First-principles data

Compound; System; Functional; E_⊥ of the departing fragment at 14.23 fs [eV]; E_⊥ of the departing fragment at 26.84 fs [eV]; E_⊥ of the departing fragment at 44.58 fs [eV]; E_⊥ of the departing fragment at 71.58 fs [eV]; E_⊥ of the departing fragment at 119.58 fs [eV]; E_⊥ of the departing fragment at 173.58 fs [eV]
fluorinated wurtzite ZnO(0001), with 5.6 bridging F per nm²; recoil ejection of Zn from the surface, kick along the outward normal to the Zn atom, which has 3 Zn-O and 2 Zn-F bonds to the surface and lies 1.10 Å below the highest atom, 1.08 nm² cell at 0 K, one trajectory after a recoil of 5.727 eV, the departing fragment being the kicked atoms with any ligands that hung on them, less any that have broken away; r²SCAN molecular dynamics; 4.90; 3.47; 1.89; 0.68; 0.29; 0.35